hafnium tantalum vanadium nitride HfTa2V4N7 (No. 12) by SevenNet-0 (machine-learned potential) → wavenumber of the lowest-lying optical phonon at the Brillouin zone centre (negative if imaginary) 62.23 cm-1